{"formula": "a-InGaZnO4 obtained at a quenching rate of 3 K ps⁻¹", "case": "Zn atom (bonded to 5 O at 1.96 to 2.36 Å), undefected host, quenched structure no. 5", "xc": "LAK on r2SCAN geometries", "remark": "such values missed their lab check; a learned potential made the glass", "C_Q(⁶⁷Zn) [MHz]": 27.8}
{"formula": "net deposition reaction MoCl4 (g) + 2⁄3 (CH3)2NNH2 (g) -> Mo (s) + 4⁄3 HCN (g) + 4 HCl (g)", "xc": "CCSD(T) with measured sublimation enthalpies", "ΔH_298K for the reaction [eV]": 0.61}
{"formula": "amorphous Al2O3 film surface with an areal OH density of 7.2/nm²", "case": "reaction [C6H13S]* + MoO2Cl2 → Cl* + [C6H13S]MoO2Cl at a full inhibitor layer of hexanethiol (bound by HexSH + OH* → C6H13S* + H2O; 4.5 per nm²), 10 Pa gas pressure, 1.11 nm² cell", "xc": "transition-state theory on r2SCAN+rVV10", "remark": "not checked against measurements; from a constrained structure, not a true saddle; one patch of a glass that a learned potential made; the slab has a lower form; with estimated vibrations", "activation energy for reaction out of the adsorbed state from the Arrhenius equation at 400 °C [eV]": 0.46, "lg(A/s⁻¹) for the forward reaction of the adsorbed reactant, T = 400 °C": 13.2, "base-10 logarithm of the unimolecular rate constant from the adsorbed state in s⁻¹ at 400 °C": 9.8, "decadic logarithm of the reverse reaction rate constant, k in s⁻¹, at 400 °C": 10.2, "log10 of the fraction of impinging molecules that react at 400 °C": -4.7}
{"formula": "hydroxylated α-cristobalite SiO2(101) with 4.9 single silanols per nm²", "case": "reaction O-Hf(NEtMe)(OH)2* + H2O → O-Hf(OH)3* + HNEtMe (co-reactant's ligand exchange; following O-H* + Hf(NEtMe)4 → O-Hf(NEtMe)3* + HNEtMe and then O-Hf(NEtMe)3* + H2O → O-Hf(NEtMe)2(OH)* + HNEtMe and then O-Hf(NEtMe)2(OH)* + H2O → O-Hf(NEtMe)(OH)2* + HNEtMe; the grafted Hf is bonded to one O and one OH of the surface), A = 1.63 nm² per surface cell", "xc": "RPBE//r2SCAN+rVV10", "remark": "r2SCAN+rVV10 missed its lab check on barriers", "activation energy with respect to the adsorbed reactant [eV]": 0.16, "transition-state energy relative to the separated reactants [eV]": 0.07, "barrier for the back reaction of the adsorbed products [eV]": 0.84, "overall reaction barrier, maximum energy rise from any state to a subsequent state, including product desorption [eV]": 0.16}
{"formula": "conversion of one adsorbed N2H4 to 2 adsorbed NH2 species on the ruthenium (0001) surface precovered by NH at an areal density of 5.9 per nm²", "case": "in-plane cell area 1.02 nm²", "xc": "RPBE//rev-vdW-DF2", "activation energy (Ea) relative to the adsorbed reactant state [eV]": 0.32, "transition-state destabilisation relative to the clean surface, both energies referenced to the gas (positive = less stable) [eV]": 0.51}
{"formula": "H/Si(100)-(2×1) at one H per dimer atom", "case": "inhibitor layer of acetylacetone (enol) (bound by Hacac + H* → C5H7O2* + H2), A = 1.18 nm² per cell", "xc": "HSE06-D3(BJ)//r2SCAN+rVV10", "remark": "r2SCAN+rVV10 missed its lab check on layers' densities and losses; this layer may not form", "saturation coverage, until sites run out or further molecules gain over 0.5 eV less than the first [molecules per nm²]": 3.4}
{"formula": "o-HfO2", "sg": "Pca21", "case": "C incorporated on the O sublattice paired with F incorporated on the O sublattice, ground-state structure at each charge state q", "xc": "DFT (r2SCAN)", "remark": "not checked against measurements", "trace of the relaxation volume tensor for q = -3, EF at the VBM [Å^3]": 12.8, "ΔV_rel (q = -3, EF = EC) [Å^3]": 7.5}
{"formula": "a single Cu adatom on two layers of pseudomorphic Ag on W(110)", "xc": "r2SCAN+rVV10", "remark": "a lower site may have been missed; the added element's arrangement is assumed", "d_min(adatom–Ag) at the saddle point of the lowest-energy hopping path [Å]": 2.47, "Δz from the clean surface's topmost atom, at the saddle point of the hop with the lowest activation energy [Å]": 1.94, "atoms-in-molecules (AIM) charge at the saddle point of the minimum-barrier hop [e]": 0.03, "magnitude of the adatom's Hirshfeld magnetic moment (spin only) at the easiest hop's transition state [μB]": 0.00}
{"formula": "otherwise H-terminated Ge(110)", "case": "band of the bend of GeH bonded to three Ge (mixed with the wag of AsH2 bonded to Ge; 5 modes per cell) at the reacting site after the step AsH3(g) → AsH2* + H* (at two bonded surface atoms (bare Ge and bare Ge)), in-plane cell area of 1.4 nm²", "xc": "r2SCAN+rVV10", "remark": "the product may have lower forms", "intensity-weighted average harmonic wavenumber [cm-1]": 573, "harmonic wavenumber with deuterium substituted for hydrogen [cm-1]": 412}
{"formula": "the reaction NH3* → NH2* + H* on Rh(111)", "xc": "rev-vdW-DF2", "TS N···H distance (bond cleavage) [Å]": 1.43, "ν‡ (magnitude of the imaginary frequency, fixed slab) [cm-1]": 1145, "net adsorbate charge at the transition state from Bader analysis [e]": -0.01, "ZPE correction to the forward barrier [eV]": -0.17}
{"formula": "aqueous cleavage of the Si-O bond of Si(OSiH3)2(SiH3)-OSiH3 (a cluster model of silicon's native oxide) by F⁻", "case": "associative pathway, 3 additional explicit waters, etchant concentration 1 mol/L", "xc": "LC-ωPBE-D3(BJ)/SMD//B3LYP-D4", "remark": "this method missed its lab check; in ωB97M-V/SMD it lies below a neighboring minimum, so is no barrier from that side", "ΔG of TS1 for Si-F bond formation at 25 °C with respect to the separate reactants [kJ/mol]": 47.5}
{"formula": "otherwise clean AlN(11-20)", "case": "reaction OH* → O* + H* (decomposition of an adsorbed fragment; the group's H moves to a surface N atom that is three or more bonds from its site, and its O atom bonds to a surface Al atom that is two bonds from its site) at two bonded surface atoms (Al-OH and N-H), in-plane supercell area of 1.07 nm²", "xc": "rev-vdW-DF2//r2SCAN+rVV10", "remark": "r2SCAN+rVV10 missed its lab check on barriers", "Ea [eV]": 1.26, "Ea,rev [eV]": 0.13}